crystal & space group & functional & remark & energy of mixing from Ti4N and V4N in the Pm-3m structure [meV/atom] \\
\hline
Ti5V3N2 & I4/mmm & WC & doubtful: it includes the strain energy of another functional's geometry & -7.893 \\
NTiV$_{3}$ & P4/mmm, No. 123 & RPA@r2SCAN & doubtful: it includes the strain energy of another functional's geometry & -8.643 \\